When Ga3Al3P4Sb2 (P3m1, trigonal) is calculated with DFT (PBEsol), the VRH shear modulus G is 36.62 GPa, the isotropic Young's modulus in the Voigt–Reuss–Hill (VRH) scheme is 93.27 GPa, the elastic constant C11 is 119.6 GPa, the elastic constant C12 is 46.85 GPa, the elastic constant C13 is 35.58 GPa and the elastic constant C33 is 143.4 GPa.